DFT results

Sr2MgHgP2F2 (P-4m2) | r2SCAN+rVV10 | formation energy from the elements: -2.12 eV per atom
Al7BO28TiV7 (P1, No. 1) | HSE06 | formation energy from the elements: -2.79 eV per atom
Cu3LaS3 (R-3c, No. 167) | HSE06+D3 | formation energy from the elements: -0.99 eV per atom
BO3Rb3 (P21/c, No. 14) | r2SCAN | formation energy from the elements: -2.04 eV per atom